Formula  Space group  System  Functional  Remark  DOS within ~0.2 eV of E$_F$ [states/eV per atom]
Ba2ZrTiSe6  P-3m1  at 4.5 GPa  RPBE  -  0.313
stannous telluride (SnTe)  Cmcm, No. 63  uniaxial ε_[100] = -1.5%, ε$_⊥$ = 0  rev-vdW-DF2  doubtful  0.045